DFT results

Formula, Symmetry, Case, Theory, Remark, Result
AlTe2Y6, P-62m, -, DFT-r2SCAN, -, density of states within about 0.4 eV of the Fermi energy 1.201 states/eV per atom
FeIn2Se4, I-42m, -, DFT-PBEsol, -, density of states within about 0.4 eV of the Fermi energy 0.381 states/eV per atom; spin polarization near EF -93.80 %; largest atomic spin magnetic moment 3.180 Bohr magnetons
Rh4TiZr3, P4/mmm, -, DFT-r2SCAN, "doubtful: the k-mesh, or the interpolation on it, may be too coarse", density of states within about 0.4 eV of the Fermi energy 0.995 states/eV per atom
InPd6Ti, P4/mmm, "neutral antisite Ti on the Pd sublattice (next to 8 Pd and 4 Ti), 32 atoms/cell", DFT-PBEsol, -, density of states within about 0.4 eV of the Fermi energy 0.449 states/eV per atom
CGe3Si3Sn, R3m, "Ga substituting for Sn, 1 in every 4 substituted", GFN1-xTB (tight binding), -, density of states within about 0.4 eV of the Fermi energy 0.213 states/eV per atom
Co2Fe4NiPd, P4mm, -, DFT (LDA), -, density of states within about 0.4 eV of the Fermi energy 0.996 states/eV per atom; spin polarization near EF -56.29 %; largest atomic spin magnetic moment 2.825 Bohr magnetons
AuRu2Y5, Fmmm, -, DFT-r2SCAN, -, density of states within about 0.4 eV of the Fermi energy 0.757 states/eV per atom
Si2Zr, Cmcm, "Sc substituting for Zr, doped with 25% scandium", rev-vdW-DF2, "doubtful: the average over energy may be far from the value at the Fermi level itself, and can even change the other way", density of states within about 0.4 eV of the Fermi energy 0.205 states/eV per atom
Hg4Ni, Im-3m, "neutral antisite Hg on the Ni sublattice, 25 atoms/cell", DFT-r2SCAN, -, density of states within about 0.4 eV of the Fermi energy 0.286 states/eV per atom
CeIr2Sn2, Cmme, "La substituting for Ce, 1 in 6", DFT-PBEsol, -, density of states within about 0.4 eV of the Fermi energy 1.689 states/eV per atom; spin polarization near EF 46.65 %; largest atomic spin magnetic moment 0.665 Bohr magnetons
Ni2AlO4, I41/amd, "Si substituting for Al, 1 in 4", BLYP, -, density of states within about 0.4 eV of the Fermi energy 0.557 states/eV per atom; spin polarization near EF 46.78 %; total magnetic moment per cell 13.22 Bohr magnetons; largest atomic spin magnetic moment 1.343 Bohr magnetons
WCo8, I4/mmm, -, DFT-r2SCAN, -, density of states within about 0.4 eV of the Fermi energy 1.012 states/eV per atom; spin polarization near EF -38.57 %; largest atomic spin magnetic moment 1.762 Bohr magnetons
Zr3Ti3NiSb2, P31m, -, optPBE-vdW, -, density of states within about 0.4 eV of the Fermi energy 1.038 states/eV per atom
Mg4Pt2PdAg, R-3m, "neutral Pd vacancy, 32-atom cell", DFT-HSE06, -, density of states within about 0.4 eV of the Fermi energy 0.285 states/eV per atom
CuIr2Nb, I4/mmm, "Fe substituting for Cu, doped with 20% iron", DFT-HSE06, -, density of states within about 0.4 eV of the Fermi energy 0.361 states/eV per atom; spin polarization near EF -2.43 %; total magnetic moment per cell 3.406 Bohr magnetons; largest atomic spin magnetic moment 3.427 Bohr magnetons
Si4Ta3TiV4, I4mm, -, MS1, -, density of states within about 0.4 eV of the Fermi energy 0.475 states/eV per atom